optB88-vdW gives a neutral As interstitial in CoCdAs [P4/nmm] (24-atom cell) an electronic density of states near the Fermi level (within about 0.4 eV) of 0.604 states/eV per atom, an electron spin polarization in an energy window around E_F of -1.46 %, a net spin magnetisation per cell of 0.471 μ_B and a largest local magnetic moment (spin contribution) of 0.079 μ_B.
PBE+D3(BJ) gives Ge substituting for Ga in hexagonal GaTe [P63/mmc] (1 in 16) an electronic density of states near the Fermi level (within about 0.4 eV) of 0.096 states/eV per atom.
PBEsol predicts that CN2Zr3 [Fmmm] has an electronic density of states near the Fermi level (within about 0.4 eV) of 0.259 states/eV per atom.
LDA gives TiCo6Ge6 (titanium cobalt germanide) [P6/mmm] an electronic density of states near the Fermi level (within about 0.4 eV) of 0.858 states/eV per atom.